{"compound": "Li2MgTiO4", "space_group": "I-4m2", "method": "r2SCAN+rVV10", "formation energy [eV/atom]": -2.91}
{"compound": "CaLaZn10", "space_group": "P6/mmm", "method": "DFT (r2SCAN)", "formation energy [eV/atom]": -0.30}
{"compound": "Mn3Zn11", "space_group": "Immm", "system": "(011) surface", "method": "DFT (r2SCAN)", "remark": "perhaps lowered by a distortion", "surface energy [J/m2]": 1.07}
{"compound": "defect chalcopyrite Ga2MnS4", "system": "(101) face", "method": "DFT (r2SCAN)", "remark": "may be polar", "surface energy [J/m2]": 0.62}
{"compound": "Au3Hf", "space_group": "Pmmn", "method": "DFT (r2SCAN)", "root-mean-square Fermi velocity [10⁵ m/s]": 6.25, "plasma frequency along a [eV]": 4.50, "plasma frequency along b [eV]": 5.72, "plasma frequency along c [eV]": 3.70}
{"compound": "Mg2Nb2NiO8", "space_group": "C2/c", "method": "DFT (r2SCAN)", "remark": "the magnetic order is undecided", "net magnetic moment [μB/atom]": 0.15}
{"compound": "Ga3In2O12Y3 garnet", "system": "(100) face", "method": "DFT (r2SCAN)", "remark": "may be polar", "surface energy [J/m2]": 2.02}
{"compound": "marcasite LiO2", "method": "HSE06, on the structure from r2SCAN, of the electrons alone, at long wavelengths", "birefringence": 0.134, "refractive index": 1.655}
{"compound": "BiOS", "space_group": "Cmce", "system": "(111) face", "method": "r2SCAN+rVV10", "surface energy [J/m2]": 0.55}
{"compound": "Zr4SiC2", "space_group": "Cmcm", "method": "linear response in r2SCAN", "electron-phonon coupling λ": 0.44}
{"compound": "Ti5GaSb3", "space_group": "P63/mcm", "method": "DFT (r2SCAN)", "bulk modulus [GPa]": 124}
{"compound": "Mn2FeO5", "space_group": "Cmcm", "method": "r2SCAN+U", "density [g/cm³]": 4.63, "energy above competing phases [meV/atom]": 54, "states at Fermi level [per eV per atom]": 0.13}
{"compound": "AgCrO4", "space_group": "P-1", "method": "r2SCAN+U", "remark": "without scattering by spins", "lattice thermal conductivity along a at 300 K by the Boltzmann equation in r2SCAN+U [W/(m K)]": 2.06, "lattice thermal conductivity along b at 300 K by the Boltzmann equation in r2SCAN+U [W/(m K)]": 2.00, "lattice thermal conductivity along c at 300 K by the Boltzmann equation in r2SCAN+U [W/(m K)]": 1.93, "lattice thermal conductivity in its best direction at 300 K by the Boltzmann equation in r2SCAN+U [W/(m K)]": 3.61, "mean lattice thermal conductivity with one isotope of each element at 300 K by the Boltzmann equation in r2SCAN+U [W/(m K)]": 2.41}
{"compound": "Cd2In3Li3", "space_group": "Immm", "method": "DFT (r2SCAN)", "net magnetic moment [μB/atom]": 0.00}
{"compound": "grattarolaite (Fe3O7P)", "method": "r2SCAN+U", "highest vibration at Γ, without the longitudinal shift [cm⁻¹]": 1080, "share of the strongest infrared line in the strength of all [%]": 26, "strength of the strongest infrared line [km/mol per formula unit]": 2916, "strength per volume of all the infrared lines [km/mol per Å³]": 87.73, "frequency of the strongest infrared line [cm⁻¹]": 1080}
{"compound": "beta-N4Si3", "system": "(12-30) face", "method": "r2SCAN+rVV10", "surface energy [J/m2]": 2.64, "expt.": "N4Si3 (phase not stated): mean surface energy = 1.8 J/m² (clean powder)"}
{"compound": "Pb2ZrTiO6", "space_group": "R3", "method": "MPB, on r2SCAN with the gap of HSE06", "shortest wavelength at which a waveguide's dispersion is anomalous [nm]": 614}
{"compound": "Ho2O7Pt2 pyrochlore", "method": "DFT (r2SCAN)", "density [g/cm³]": 10.59, "energy above competing phases [meV/atom]": -148}
{"compound": "Sc2CoGa8", "space_group": "P4/mmm", "method": "DFT (r2SCAN)", "volume [Å³/atom]": 16.1}
{"compound": "Ti2VO4", "space_group": "Fdd2", "system": "double counting: following, kelvin: 600, wavelength: 365", "method": "r2SCAN+DMFT at 600 K with a U on the anions", "remark": "as a metal, which may be false", "paramagnet's gap in DMFT's optics [eV]": 0.0, "reflectance at 365 nm by DMFT [%]": 6, "solar absorptance of a metal's flat surface by DMFT [%]": 63, "daylight transmittance of a metal's 10 nm film by DMFT [%]": 77}
{"compound": "Ba2RhAu", "space_group": "P63/mmc", "method": "r2SCAN+rVV10, from the Fermi surface", "mean plasma frequency [eV]": 1.94}
{"compound": "Br6IrMn", "space_group": "C2", "method": "DFT (r2SCAN)", "remark": "the magnetic order is undecided", "largest atomic moment [μB]": 4.15, "magnetisation [T]": 0.21, "lead of parallel spins over the best other order [meV per magnetic atom]": 2}
{"compound": "CdFeO4", "space_group": "P2/c", "method": "hybrid DFT (HSE06)", "theoretical least direct gap [eV]": 1.47}
{"compound": "Cu2GaInTe4", "space_group": "I-4", "method": "HSE06 with spin-orbit coupling", "density-of-states mass of the n side's electrons [mₑ]": 0.23, "theoretical excess of its least direct gap over that gap [eV]": 0.00}
{"compound": "GeO4Ti", "space_group": "Cmmm", "method": "r2SCAN's bands fitted to HSE06's (with spin-orbit coupling)", "band gap of the bands used, in HSE06 with spin-orbit coupling [eV]": 2.90}
{"compound": "Ag2Mg", "space_group": "Cmcm", "system": "(001) face", "method": "DFT (r2SCAN)", "surface energy [J/m2]": 0.89}
{"compound": "Hf3N4Na", "space_group": "Pm-3m", "method": "DFT (r2SCAN)", "volume [Å³/atom]": 11.4}
{"compound": "Ba2CuSn3", "space_group": "Fmmm", "system": "start: r²SCAN", "method": "G0W0@r2SCAN", "quasiparticle weight Z at the Fermi level by G0W0 from r2SCAN": 0.70, "narrowing of the bands at the Fermi level by G0W0 from r2SCAN [%]": 0.00, "occupied bandwidth by G0W0 from r2SCAN [eV]": 4.25}
{"compound": "LiV2O5", "space_group": "Pmn21", "method": "r2SCAN+U, with HSE06's ε∞", "highest vibration at Γ, with the longitudinal shift [cm⁻¹]": 1079, "largest principal refractive index": 2.20}
{"compound": "ZrTe4", "space_group": "I41/amd", "method": "DFT (r2SCAN)", "formation energy [eV/atom]": -0.46}
{"compound": "ordered Mg0.5Hg1.5In", "space_group": "P-6m2", "method": "DFT (r2SCAN)", "density [g/cm³]": 9.75, "energy above competing phases [meV/atom]": 52, "cohesive energy [eV/atom]": 1.36, "states at Fermi level [per eV per atom]": 0.36}
{"compound": "Cu3Te4Ti", "space_group": "P-43m", "method": "r2SCAN+rVV10", "volume [Å³/atom]": 25.1}